Calculated properties

Q: What does DD-PBE0 on r2SCAN geometries give for an interstitial In in 42% H a-SiC:H (charge state q = 0, arithmetic mean over cells) (remark: not checked against measurements; the glass is a bond-switching model)?
A: The diffusion barrier for 10 Å of travel starting at the global-minimum site is 1.92 eV.

Task: estimate the r2SCAN meta-GGA result for an extra Rb atom in organosilicate glass (SiCOH) with CH$_2$ as a quarter of its bridges (charge state q = +1, arithmetic mean over cells) (remark: not checked against measurements; the glass is a bond-switching model).
Answer: diffusion barrier for 10 Å of travel starting at the global-minimum site 1.32 eV

Task: estimate the r2SCAN+rVV10 on r2SCAN geometries result for an extra La atom in hydrogenated amorphous silicon carbonitride (SiCN:H) with 39% H (charge +1, mean over cells) (remark: not checked against measurements; the glass is a bond-switching model; a lower path may be missing).
Answer: diffusion barrier for 10 Å of travel starting at the global-minimum site 4.14 eV

Q: What does DD-PBE0 on r2SCAN geometries give for an extra Na atom in amorphous CaMgSi2O6 (charge +1, mean over cells) (remark: not checked against measurements; a learned potential made the glass)?
A: The diffusion barrier for 10 Å of travel starting at the global-minimum site is 1.84 eV.